OZr₃ in No. 182; r2SCAN meta-GGA; DOS within ~0.2 eV of E_F 0.617 states/eV per atom